At the PET-MAD-S 1.6 (machine-learned potential) level, A15 Mo₃Sn (+1.6% equibiaxial strain in (110)) shows a total energy per atom referenced to zero strain of 9.149 meV per atom and a ⟨σ_∥⟩ (tension positive) of 5.455 GPa.